[r2SCAN meta-GGA] amorphous InGaZnO4, O atom (bonded to 2 In, 1 Ga and 1 Zn; 3.43 Å from the defect) at an O vacancy holding one H (charge -1; as H on metal; the missing O was bonded to 1 In, 1 Ga and 1 Zn; nearest metals Ga at 1.4 Å, In at 1.7 Å, Zn at 2.2 Å, Zn at 3.3 Å and In at 3.5 Å) (remark: not checked against measurements; a learned potential made the glass; metals trap two of the electrons, and in HSE06 such forms are almost never as stable as charge +1; without the cell's charged background, about 0.2 eV higher per unit of positive charge; with the core hole its sign may differ): O 1s binding energy shift in the initial-state approximation, relative to the O mean in the pristine film = 0.21 eV, defect-induced initial-state shift in the O 1s binding energy of the same atom = -0.27 eV